crystal & space group & system & functional & remark & result \\
\hline
CsSn2Cl5 & I4/mcm & electrons & r2SCAN+SOC & - & S at carrier concentration 1e+18 cm⁻³ and T = 900 K -687 μV/K; S at carrier concentration 1e+19 cm⁻³ and T = 900 K -489 μV/K; S at carrier concentration 1e+20 cm⁻³ and T = 900 K -298 μV/K; S at carrier concentration 1e+21 cm⁻³ and T = 900 K -140 μV/K \\
TaO2 (tantalum dioxide) & Pbca & holes & r2SCAN+SOC & The undoped crystal's own electrons and holes change the coefficient by 10 μV/K or more up to 10²¹ per cm³ at 300 K, up to 10²¹ at 600 K and up to 10²¹ at 900 K, and the second set's often at heavier doping and lower temperature too. Those values, of which some even have their sign reversed, hang on the overlap, and on giving electrons and holes the same relaxation time. r2SCAN can close a real gap. HSE06 gives these bands a gap of 0.45 eV & S at carrier concentration 1e+18 cm⁻³ and T = 900 K -49 μV/K; S at carrier concentration 1e+19 cm⁻³ and T = 900 K -48 μV/K; S at carrier concentration 1e+20 cm⁻³ and T = 900 K -36 μV/K; S at carrier concentration 1e+21 cm⁻³ and T = 900 K 76 μV/K \\
ordered Cd0.5Zn0.5Se & I-42d & holes & r2SCAN+SOC & - & S at carrier concentration 1e+18 cm⁻³ and T = 900 K 676 μV/K; S at carrier concentration 1e+19 cm⁻³ and T = 900 K 479 μV/K; S at carrier concentration 1e+20 cm⁻³ and T = 900 K 287 μV/K; S at carrier concentration 1e+21 cm⁻³ and T = 900 K 133 μV/K \\
AlTe (aluminum monotelluride) & P63/mmc & electrons & HSE06+SOC & - & S at carrier concentration 1e+18 cm⁻³ and T = 900 K -686 μV/K; S at carrier concentration 1e+19 cm⁻³ and T = 900 K -488 μV/K; S at carrier concentration 1e+20 cm⁻³ and T = 900 K -292 μV/K; S at carrier concentration 1e+21 cm⁻³ and T = 900 K -115 μV/K \\
6R-calcium disilicide & R-3m & electrons & r2SCAN+SOC & The undoped crystal's own electrons and holes change the coefficient by 10 μV/K or more up to 10²¹ per cm³ at 300 K, up to 10²¹ at 600 K and up to 10²¹ at 900 K, and the second set's often at heavier doping and lower temperature too. Those values hang on the overlap, and on giving electrons and holes the same relaxation time. r2SCAN can close a real gap. HSE06 gives these bands no gap & S at carrier concentration 1e+18 cm⁻³ and T = 900 K -28 μV/K; S at carrier concentration 1e+19 cm⁻³ and T = 900 K -28 μV/K; S at carrier concentration 1e+20 cm⁻³ and T = 900 K -27 μV/K; S at carrier concentration 1e+21 cm⁻³ and T = 900 K -24 μV/K \\
BaSrMgBi2 & Cmc21 & holes & HSE06+SOC & - & S at carrier concentration 1e+18 cm⁻³ and T = 900 K 6 μV/K; S at carrier concentration 1e+19 cm⁻³ and T = 900 K 215 μV/K; S at carrier concentration 1e+20 cm⁻³ and T = 900 K 159 μV/K \\
TiCoBi & F-43m & electrons & r2SCAN+SOC & The undoped crystal's own electrons and holes change the coefficient by 10 μV/K or more up to 10¹⁹ per cm³ at 900 K, and the second set's often at heavier doping and lower temperature too. Those values hang on the gap, and on giving electrons and holes the same relaxation time. HSE06 gives these bands a gap of 1.10 eV & S at carrier concentration 1e+18 cm⁻³ and T = 900 K -68 μV/K; S at carrier concentration 1e+19 cm⁻³ and T = 900 K -548 μV/K; S at carrier concentration 1e+20 cm⁻³ and T = 900 K -425 μV/K; S at carrier concentration 1e+21 cm⁻³ and T = 900 K -231 μV/K \\
matlockite-type calcium hydride chloride & - & holes & HSE06+SOC & - & S at carrier concentration 1e+18 cm⁻³ and T = 900 K 798 μV/K; S at carrier concentration 1e+19 cm⁻³ and T = 900 K 599 μV/K; S at carrier concentration 1e+20 cm⁻³ and T = 900 K 400 μV/K; S at carrier concentration 1e+21 cm⁻³ and T = 900 K 199 μV/K \\
Sc6MoO12 & R-3 & holes & HSE06+SOC & - & S at carrier concentration 1e+18 cm⁻³ and T = 900 K 828 μV/K; S at carrier concentration 1e+19 cm⁻³ and T = 900 K 630 μV/K; S at carrier concentration 1e+20 cm⁻³ and T = 900 K 432 μV/K; S at carrier concentration 1e+21 cm⁻³ and T = 900 K 239 μV/K \\
BiO(NO3) (bismuthyl nitrate) & Aem2 & electrons & r2SCAN+SOC & - & S at carrier concentration 1e+18 cm⁻³ and T = 900 K -730 μV/K; S at carrier concentration 1e+19 cm⁻³ and T = 900 K -532 μV/K; S at carrier concentration 1e+20 cm⁻³ and T = 900 K -334 μV/K; S at carrier concentration 1e+21 cm⁻³ and T = 900 K -142 μV/K \\
Bi2GeSe4 & R-3m & holes & HSE06+SOC & - & S at carrier concentration 1e+18 cm⁻³ and T = 900 K 63 μV/K; S at carrier concentration 1e+19 cm⁻³ and T = 900 K 323 μV/K; S at carrier concentration 1e+20 cm⁻³ and T = 900 K 300 μV/K; S at carrier concentration 1e+21 cm⁻³ and T = 900 K 144 μV/K \\
Sr2ScAlS5 & Cmc21 & electrons & r2SCAN+SOC & - & S at carrier concentration 1e+18 cm⁻³ and T = 900 K -614 μV/K; S at carrier concentration 1e+19 cm⁻³ and T = 900 K -416 μV/K; S at carrier concentration 1e+20 cm⁻³ and T = 900 K -222 μV/K; S at carrier concentration 1e+21 cm⁻³ and T = 900 K -55 μV/K \\